MeSH adsorbed on Si(100)-(2×1), with one H on each dimer atom, coverage 0.85 × 10¹⁴ cm⁻², molecular state by r2SCAN+rVV10 -> shortest nonbonded distance from S of the adsorbed species to H of the substrate surface 2.90 Å, maximum change in C–H bond length upon adsorption 0.002 Å, maximum change in S–H bond length upon adsorption -0.001 Å, maximum change in S–C bond length upon adsorption 0.000 Å
SO2 adsorbed on Si0.5Ge0.5(100)-(2×1), with one H on each dimer atom, coverage 0.82 per nm², intact by r2SCAN+rVV10 (remark: one random arrangement of the alloy) -> shortest nonbonded distance from S of the adsorbed species to H of the substrate surface 2.44 Å, maximum change in S–O bond length upon adsorption 0.009 Å